DFT results

amorphous HfO$_{2}$ surface carrying 6.7 × 10¹⁴ OH/cm², band of the antisymmetric Hf-O stretch of O bonded to three Hf (mixed with the skeletal bend at Hf bonded to two Cl and four O; Hf-O stretch of O bonded to two Hf; one mode per cell) at the reacting site after the step O-H* + O-HfCl3* → (O)2HfCl2* + HCl (earlier: HfCl4 binds at O-H and loses Cl as HCl), computational cell 1.2 nm² in area; r2SCAN+rVV10 (remark: one small patch, and a learned potential made the glass; the product may have lower forms); mean length of the stretching bonds: 2.025 Å; Cartesian force constant between the bond's two atoms (along the bond): 9.5 eV/Å²; share of the named motion in the band: 43 %